First-principles data

SOGGA11 gives WRh2Cu in Pmmm a volume of 14.1 Å³ per atom. TM gives AlNbMn in No. 194 a volume of 15.0 Å³ per atom. MS1 gives In2ScYN4 in No. 25 (uniaxial [001] strain of -3%) a volume of 12.7 Å³ per atom. HSE06 predicts that AlHg2CuSe2S2 in No. 42 has a volume of 23.7 Å³ per atom. HISS+SOC gives Pb3CdTe4 in Pmmm (+1% biaxial strain in the (001) plane) a volume of 32.9 Å³ per atom. PET-OMat-S (machine-learned potential) gives Ge3Si in No. 156 (-1% biaxial strain parallel to (0001)) a volume of 22.5 Å³ per atom. TM gives Li4HF3 in No. 221 a volume of 7.9 Å³ per atom. r2SCAN predicts that NiTaB4 in No. 65 has a volume of 8.4 Å³ per atom.